Calculated properties

| Formula | Space group | System | Functional | Remark | Result |
|---|---|---|---|---|---|
| Pd_5 cluster on the clean RuO₂(110) surface | - | not reacted with the substrate | PBEsol | the same calculation in r2SCAN+rVV10 missed its lab check; the slab's magnetism may be an artefact | energy change on going from the flat-lying to the heaped or upright form -0.82 eV |
| Y₂O₃ in the amorphous state | - | reaction Y-O + NH3 → Y-NH2 + H-O of one molecule with one Y-O bond, one representative bond of length 2.44 Å between the attacked Y (bound to 6 O) and the departing O (bound to 4 Y, at 100°, 106° and 142° to the bond) | r2SCAN+rVV10 | barely checked against measurements; a learned potential made the glass; other bonds change too; probably about 0.2 eV too low, to judge by coupled cluster on molecules; the search is unsure in glasses with a metal; includes the molecule's move from another atom, where it may react more easily; the attacked bond doesn't fully break | barrier height from the molecule's lowest-energy configuration adjacent to the bond 1.50 eV |
| ZnSe | No. 216 | V_Se at an undissociated perfect screw dislocation, b = 1/2⟨110⟩, ξ ∥ ⟨110⟩, lowest-energy core among those found, 16.0 Å of line per defect | HSE06 on r2SCAN geometries | the same calculation in r2SCAN missed its lab check in Si; the core shifts or is rebuilt, so it depends on the defects' spacing | defect–dislocation interaction energy at defect charge q = +2, with attraction counted as positive 1.33 eV; defect–dislocation interaction energy at defect charge q = 0, with attraction counted as positive 1.45 eV |
| Rh segregant at the coincidence interface between Cu(111) and β-Si₃N₄(0001) | - | one solute per 0.50 nm² of interface, lattice-matched at 9:1 surface cells with a 0° twist, mismatch strain of -0.3% and -0.3% taken up by Si₃N₄ | r2SCAN | not checked against measurements; an idealized interface, with no sites tried inside the Si3N4; the conductor would break within itself first; the fracture surfaces are metastable | surface segregation energy, substitutional solute in bulk Cu to the Cu fracture surface, negative if bound 0.07 eV |
| hydroxyl-terminated monoclinic HfO₂ (1̄11) (terminal OH: 2.3 nm⁻², bridging OH: 2.3 nm⁻², H₂O: 2.3 nm⁻²) | - | O atom (bonded to Ru; one of 2 alike) of intact adsorbed RuO4, 0.76 nm⁻² coverage | PBEsol ΔSCF on r2SCAN+rVV10 geometries | its lab check passed, but had no case like this; a bond of the surface opens; less sure, as electrons probably drifted into a level that the hole pulls down | O 1s core-level binding energy (CLBE, from the surface's pre-adsorption vacuum level, aligned to one measured peak) 536.02 eV; ΔEB(O 1s) relative to the substrate line 1.13 eV |
| single Ar atom inserted into amorphous Ti₃₅Al₁₅N₅₀ | - | in one cell, at the most stable site, with nearby atoms Ti 2.57, Ti 2.58, Ti 2.58, N 2.69, Al 2.71, N 2.72, N 2.83, N 2.83, N 2.85, Ti 3.01, Ti 3.06, Ti 3.16 Å away | r2SCAN | a most stable site has a host atom moved to another place, and a lower one may have been missed; a learned potential made the glass | wavenumber of the lowest of three localised argon modes in a rigid host 176 cm⁻¹; middle of the three Ar normal-mode frequencies in a rigid host 238 cm⁻¹; highest of the three Ar vibrational frequencies with host atoms fixed 267 cm⁻¹ |
| RhSi | No. 62 | diffusion of interstitial Ir, lattice constants ordered as b < a < c | RPBE on r2SCAN geometries | not checked against measurements | activation energy for migration in the [010] direction 1.22 eV; Em (3D) 2.18 eV; highest saddle-point energy along the Ir diffusion path relative to bulk Ir 3.88 eV; energy cost of the true interstitial over the most stable form, where it replaces a host atom on its site 0.24 eV; interstitial migration energy Em along a path that never takes a substitutional site 1.73 eV |
| a-HfO₂ on a-SiO₂ | - | Si atom (bonded to 4 O at 1.59 to 1.71 Å; 3.8 Å from the defect's centre; 0.9 Å into the amorphous SiO2 from the interface) at interstitial O (charge 0; 0.7 Å into the amorphous SiO2 from the interface) in a stack | PBEsol ΔSCF on HSE06 geometries | atoms' shifts narrowly missed their lab check; one small model of the interface; includes a wider rearrangement of the stack; atoms move off their sites; the frozen core made Si's shifts 12% too large in test molecules | ΔEB(Si 2p) relative to the same atom in the defect-free system -0.08 eV; initial-state term of ΔEB(Si 2p) relative to the same atom in the defect-free model -0.08 eV; final-state term of ΔEB(Si 2p) relative to the same atom in the defect-free model 0.00 eV |
| Mn on a Ru site at the Σ7 (321)[1̄11] symmetric tilt grain boundary of CsCl-structured RuAl | - | area per solute atom of 1.00 nm² | RPBE | not checked against measurements | E_seg at the most stable segregation site, relative to a substitutional site in bulk RuAl (negative if bound) -0.18 eV |
| diamond-cubic Ge | Fd-3m | Sb on Ge's site next to interstitial F, at the measured lattice, charge 0, atom: Ge with 3 Ge at 2.43 to 2.46 Å, 1 Sb at 2.62 Å and 1 F at 2.92 Å, 2.6 Å from the defect | HSE06 ΔSCF on r2SCAN geometries | such values missed their lab check; one k-point can split like atoms by about 0.3 eV | Ge 2p binding energy shift with respect to the pristine bulk 0.10 eV |
| 4H-SiC | - | interstitial Cl, 4H host, orientation-averaged, 1×10²⁰ defects per cm³ in charge state +1, scattering by free electrons and holes omitted | HSE06 (partly with r2SCAN force constants) + T-matrix and Boltzmann transport | the same calculation in r2SCAN missed its lab check on dopants that give free carriers; the defect's scattering is probably a little low | κL reduction at 300 K 53 %; 300 K thermal resistivity rise due to defects 2.4 m K/kW |
| HCOOH* → HCO* + OH* on the Mo(321) surface with 2.4 (Cp) nm⁻² preadsorbed | - | simulation cell of 1.67 nm² in the surface plane | r2SCAN+rVV10//rev-vdW-DF2 | the same calculation in rev-vdW-DF2 missed its lab check on clean surfaces' barriers; the layer has a lower arrangement that the search missed | activation energy (Ea) relative to the adsorbed reactant state 0.17 eV |